Calculated properties

[DFT (PBE)] LaPd₃Pt₂ in P6/mmm, no. 191 (remark: doubtful: it includes the strain energy of another functional's geometry): ΔH_f = -0.6 eV atom⁻¹
[PET-OMat-S (machine-learned potential)] Ta₂WS₆ in Cm, no. 8, two-dimensional crystal, 1-layer slab (remark: doubtful: it includes the strain energy of another functional's geometry): ΔH_f = -1.0 eV atom⁻¹
[PBE+D3(BJ)] Sn₃SSe₅ in Cm, no. 8: ΔH_f = -0.4 eV atom⁻¹
[PET-OMAD-S (machine-learned potential)] Ta₃MoS₈ in Cm, no. 8 (remark: doubtful: it includes the strain energy of another functional's geometry): ΔH_f = -1.1 eV atom⁻¹
[optB88-vdW] ScCd₃ in P6₃/mmc, no. 194 (remark: doubtful: it includes the strain energy of another functional's geometry): ΔH_f = -0.3 eV atom⁻¹
[SevenNet-l3i5+D3(BJ) (machine-learned potential)] Ge₂SnSiO₈ in Immm, no. 71: ΔH_f = -1.9 eV atom⁻¹
[MACE-MPA-0 (machine-learned potential)] KInSe₂ in I4̄2d, no. 122: ΔH_f = -0.9 eV atom⁻¹
[DFT (PBEsol)] Na₂LiTlTe₃ in P4/mmm, no. 123: ΔH_f = -0.5 eV atom⁻¹
[PW91] Ni2GeSi in Pmm2 (remark: doubtful: it includes the strain energy of another functional's geometry): ΔH_f = -0.3 eV atom⁻¹
[MACE-MPA-0+D3(BJ) (machine-learned potential)] Ga₄Te₂SeS in Cm, no. 8: ΔH_f = -0.5 eV atom⁻¹
[PBE+D3(BJ)] Sn₃S₄Te₂ in P3m1, no. 156: ΔH_f = -0.3 eV atom⁻¹
[DFT-LDA] beta-Ge3N4 in P63/m: ΔH_f = -0.5 eV atom⁻¹ [observed: Ge3N4 (phase not stated): formation enthalpy = -65.3 kJ/mol (298 K)]
[vdW-DF-cx] Hf₂ZrTi₃H₆ in Pm, no. 6: ΔH_f = -0.4 eV atom⁻¹
[DFT (PBE)] HfNbSe₄ in P2/m, no. 10 (remark: doubtful: it includes the strain energy of another functional's geometry): ΔH_f = -1.0 eV atom⁻¹
[BLYP] ScInO3 in R3c (remark: doubtful: it includes the strain energy of another functional's geometry): ΔH_f = -2.6 eV atom⁻¹
[DFT (PBE)] WCoB in Pnma, no. 62 (remark: doubtful: it includes the strain energy of another functional's geometry): ΔH_f = -0.4 eV atom⁻¹